At the rev-vdW-DF2//r2SCAN+rVV10 level, (cyclopentadienyl)tris(dimethylamido)hafnium adsorbed on a full inhibitor layer of HCOOH (bound by HCOOH + OH* → CHO2* + H2O; 4.1 per nm²), less one molecule per cell, on amorphous SiO2 with 4.1 OH per 100 Å² of surface (1.45 nm² cell) (remark: not checked against measurements; one patch of a glass that a learned potential made; the slab has a lower form) shows an energy of molecular adsorption, with negative values meaning bound of -0.90 eV.
At the optB88-vdW//r2SCAN+rVV10 level, H2O adsorbed on a full inhibitor layer of acetic acid (bound by AcOH + NH2* → C2H3O2* + NH3; 4.3 per nm²) on amorphous Si3N4 with 4.3 NH2 and 4.3 NH per nm² (1.16 nm² cell) (remark: r2SCAN+rVV10 missed its lab check on layers' densities and losses; one patch of a glass that a learned potential made; the slab has a lower form) shows an energy of molecular adsorption, with negative values meaning bound of -0.63 eV.
At the optB88-vdW//r2SCAN+rVV10 level, bis(ethylcyclopentadienyl)ruthenium adsorbed on a full inhibitor layer of 3-hexyne (bound by hexyne → C6H9* + ½ H2; 3.2 per nm²), less one molecule per cell, on bare Ru(0001) slab (1.57 nm² cell) (remark: not checked against measurements) shows an energy of molecular adsorption, with negative values meaning bound of -0.93 eV.
At the optB88-vdW//r2SCAN+rVV10 level, butanethiol adsorbed on TiN(111) capped with a complete NH layer in place of the next N layer (0.93 nm² cell) (remark: not checked against measurements) shows an energy of molecular adsorption, with negative values meaning bound of -0.68 eV.
According to optB88-vdW//r2SCAN+rVV10, bis(ethylbenzene)molybdenum adsorbed on a full inhibitor layer of (dimethylamino)trimethylsilane (bound by SiMe3(NMe2) → SiC5H14N* + ½ H2; 2.0 per nm²) on bare W(110) slab (1.48 nm² cell) (remark: not checked against measurements; a structure isn't fully relaxed) has an energy of molecular adsorption, with negative values meaning bound of -1.00 eV.
According to optB88-vdW//r2SCAN+rVV10, (dimethylamino)trimethylsilane adsorbed on m-HfO2(-111) with surface hydroxyls present as bridging OH (2.3 nm⁻²) and terminal OH (2.3 nm⁻²) (1.31 nm² cell) (remark: not checked against measurements) has an energy of molecular adsorption, with negative values meaning bound of -1.22 eV.